Calculated properties

At the r2SCAN level, a singly coordinated O with a dangling bond, bonded to one Si, near the SiO2/Si(001) interface, interface model 4 (in a-SiO2 3.1 Å from interface 2, Fermi energy at the Si valence-band edge, against the isolated H2 molecule) (remark: one site in one model; not checked against measurements) shows a formation energy from the H-passivated site (charge -1) of 1.97 eV.
At the r2SCAN level, an N dangling bond (backed by two Si) near the interface of Si4O5N2 on Si(001) (4.5 Å into the amorphous Si4O5N2 from interface 2, Fermi level at the VBM of Si, against H2 molecules) (remark: one site in one model; not checked against measurements) shows a formation energy from the H-passivated site (charge -1) of 2.02 eV.
According to HSE06+D3(BJ), an O dangling bond (backed by one Hf) near the interface of amorphous HfO2 on monolayer MoS2 (2.0 Å into the amorphous HfO2 from interface 1, Fermi level at the VBM of monolayer MoS2, against H2 molecules) (remark: one site in one model; not checked against measurements) has a formation energy from the H-passivated site (charge +1) of 2.13 eV, a formation energy from the H-passivated site (charge 0) of 3.06 eV and a formation energy from the H-passivated site (charge -1) of 3.90 eV.
According to HISS, a C dangling bond on a top-layer C_Si antisite back-bonded to three C atoms near the polar-face SiO2/4H-SiC interface (model 4) (1.1 Å into the 4H-SiC from interface 1, the Si face, (0001), of 4H-SiC against SiO2, Fermi level at the VBM of 4H-SiC, against H2 molecules) (remark: one site in one model; not checked against measurements) has a formation energy from the H-passivated site (charge +1) of 0.21 eV, a formation energy from the H-passivated site (charge 0) of 1.87 eV and a formation energy from the H-passivated site (charge -1) of 5.82 eV.
According to r2SCAN, an N(Si)2(Ga) dangling-bond defect near the interfaces of Si3N4 with the polar faces of Al0.25Ga0.75N (1.1 Å into the amorphous Si3N4 from interface 1, the metal face, (0001), of Al0.25Ga0.75N against Si3N4, Fermi level at the VBM of Al0.25Ga0.75N, against H2 molecules) (remark: one site in one model; not checked against measurements) has a formation energy from the H-passivated site (charge +1) of 0.98 eV, a formation energy from the H-passivated site (charge 0) of 1.70 eV and a formation energy from the H-passivated site (charge -1) of 3.03 eV.
At the r2SCAN level, an O dangling bond (backed by one Ge) near the interface of GeO2 on Ge(001) (in a-GeO2 5.0 Å from interface 2, Fermi energy at the Ge valence-band edge, against the isolated H2 molecule) (remark: one site in one model; not checked against measurements) shows a formation energy from the H-passivated site (charge -1) of 2.64 eV.
According to HSE06, an N(Si)2(Ga) dangling-bond defect near the interfaces of Si3N4 with the polar faces of GaN (1.4 Å into the amorphous Si3N4 from interface 1, the Ga face, (0001), of GaN against Si3N4, Fermi level at the VBM of GaN, against H2 molecules) (remark: one site in one model; not checked against measurements) has a formation energy from the H-passivated site (charge 0) of 2.69 eV and a formation energy from the H-passivated site (charge -1) of 3.30 eV.
At the HSE06 level, a Si dangling bond (backed by two Si and one O) near the interface of Al2O3 on Si(001) (0.6 Å into the Si from interface 1, the upper (001) face of Si against Al2O3, Fermi level at the VBM of Si, against H2 molecules) (remark: one site in one model; not checked against measurements) shows a formation energy from the H-passivated site (charge +1) of 0.58 eV, a formation energy from the H-passivated site (charge 0) of 1.16 eV and a formation energy from the H-passivated site (charge -1) of 2.11 eV.
At the HISS level, an O dangling bond (backed by one Si) near the interface of SiO2 on Si0.75Ge0.25(001) strained to Si (5.4 Å into the amorphous SiO2 from interface 1, Fermi level at the VBM of Si0.75Ge0.25, against H2 molecules) (remark: one site in one model; not checked against measurements) shows a formation energy from the H-passivated site (charge -1) of 3.05 eV.
At the r2SCAN level, an In dangling bond with two P and one O back bonds near the interface between Al2O3 and In-terminated InP(001) (0.4 Å into the InP from interface 1, the upper cation-terminated (001) face of InP against Al2O3, Fermi level at the VBM of InP, against H2 molecules) (remark: one site in one model; not checked against measurements) shows a formation energy from the H-passivated site (charge 0) of 0.46 eV and a formation energy from the H-passivated site (charge -1) of 1.63 eV.
At the r2SCAN level, a Si dangling-bond defect with one Si-O and two Si-Si back bonds near the interface between the HfO2/SiO2 gate dielectric and Si(001) (model 2) (0.6 Å into the Si from interface 1, the upper (001) face of Si against SiO2, Fermi level at the VBM of Si, against H2 molecules) (remark: one site in one model; not checked against measurements) shows a formation energy from the H-passivated site (charge +1) of 1.36 eV, a formation energy from the H-passivated site (charge 0) of 1.33 eV and a formation energy from the H-passivated site (charge -1) of 2.16 eV.
At the HSE06 level, a Si dangling bond (backed by two N and one O) near the interface of SiO2 on Si3N4 (0.7 Å into the amorphous Si3N4 from interface 2, Fermi level at the VBM of amorphous Si3N4, against H2 molecules) (remark: one site in one model; not checked against measurements) shows a formation energy from the H-passivated site (charge 0) of 1.76 eV and a formation energy from the H-passivated site (charge -1) of 4.13 eV.
At the HISS level, a Ga dangling bond (backed by three N) near the interface of SiO2 on the polar faces of GaN (0.7 Å into the GaN from interface 1, the Ga face, (0001), of GaN against SiO2, Fermi level at the VBM of GaN, against H2 molecules) (remark: one site in one model; not checked against measurements) shows a formation energy from the H-passivated site (charge +1) of -2.28 eV, a formation energy from the H-passivated site (charge 0) of 1.20 eV and a formation energy from the H-passivated site (charge -1) of 5.61 eV.
According to HISS, a Si DB (back bonds: 2 Ge, 1 Si) near the HfO2/SiO2/Si0.75Ge0.25(001) interface (Si0.75Ge0.25 pseudomorphic to Si) (0.6 Å into the Si0.75Ge0.25 from interface 4, the lower (001) face of Si0.75Ge0.25 against SiO2, Fermi level at the VBM of Si0.75Ge0.25, against H2 molecules) (remark: one site in one model; not checked against measurements) has a formation energy from the H-passivated site (charge +1) of 1.38 eV, a formation energy from the H-passivated site (charge 0) of 1.14 eV and a formation energy from the H-passivated site (charge -1) of 1.94 eV.
At the r2SCAN+rVV10 level, an O dangling bond (backed by two Al) near the interface of amorphous Al2O3 on monolayer WSe2 (1.3 Å into the amorphous Al2O3 from interface 1, Fermi level at the VBM of monolayer WSe2, against H2 molecules) (remark: one site in one model; not checked against measurements) shows a formation energy from the H-passivated site (charge -1) of 1.53 eV.
According to HISS, a near-interface N dangling bond back-bonded to three Ga for SiO2 on polar Al0.25Ga0.75N faces (depth 1.1 Å in Al0.25Ga0.75N from interface 2, SiO2/Al0.25Ga0.75N(000-1), N face, EF = E_VBM of Al0.25Ga0.75N, chemical potential set by molecular H2) (remark: one site in one model; not checked against measurements) has a formation energy from the H-passivated site (charge 0) of 2.73 eV and a formation energy from the H-passivated site (charge -1) of 5.13 eV.
At the r2SCAN level, a Ge3≡Ge• dangling bond near the Al2O3/Ge(001) interface (0.3 Å into the Ge from interface 1, the upper (001) face of Ge against Al2O3, Fermi level at the VBM of Ge, against H2 molecules) (remark: one site in one model; not checked against measurements) shows a formation energy from the H-passivated site (charge -1) of 0.50 eV.
At the HISS level, a near-interface As dangling bond with two As-Ga back bonds in Al2O3/As-terminated GaAs(001) (0.7 Å into the GaAs from interface 1, the upper As-terminated (001) face of GaAs against Al2O3, Fermi level at the VBM of GaAs, against H2 molecules) (remark: one site in one model; not checked against measurements) shows a formation energy from the H-passivated site (charge +1) of -0.55 eV, a formation energy from the H-passivated site (charge 0) of 0.65 eV and a formation energy from the H-passivated site (charge -1) of 1.51 eV.